Crystal & Theory & Remark & Hopping rate per path for step descent at 25 °C [s⁻¹] & Hopping rate per path for step descent at 100 °C [s⁻¹] & Hopping rate per path for step descent at 250 °C [s⁻¹] & Hopping rate per path for step descent at 400 °C [s⁻¹] \\
\hline
single Rh adatom at an W-substituted B-type step of Rh(111), with every second edge atom replaced by W & transition-state theory on PBEsol & the same calculation in r2SCAN+rVV10 missed its lab check on barriers; the added element's arrangement is assumed & 2e+06 & 3.2e+07 & 7.5e+08 & 4.3e+09 \\
a single Ru adatom at an A step (with a square microfacet) of Cu(111) & transition-state theory on PBEsol with r²SCAN+rVV10's prefactor & the same calculation in r2SCAN+rVV10 missed its lab check on barriers; the adatom is metastable, as it's lower once it enters or rearranges the surface & 7.3e-06 & 0.024 & 240 & 41000 \\
single Ir adatom at an A-type step on Ir(111) with 50% Zn in the edge row, at every other site & transition-state theory on r²SCAN+rVV10 & this method missed its lab check on barriers; the adatom is metastable, as it's lower once it enters or rearranges the surface; the added element's arrangement is assumed & 1e-06 & 0.0053 & 88 & 19000 \\